Computed values

[r²SCAN + one-dimensional multiphonon theory with HSE06 coupling] monoclinic HfO2 [P21/c], vacancy of Hf, net spin 1 μB at charge +1 and 0 μB at charge 0 (remark: the same atoms are lower as another defect; the host also self-traps holes; from an extrapolated curve; such values missed their lab check badly, and real capture can be far faster): hole capture cross-section σ_p at 300 K via direct multiphonon emission, defect charge q = 0 before capture = 2.8e-17 cm²